Computed values

compound  symmetry  method  bulk modulus [GPa]
Ba2IrNZn  P4/mmm  SevenNet-l3i5 (machine-learned potential)  60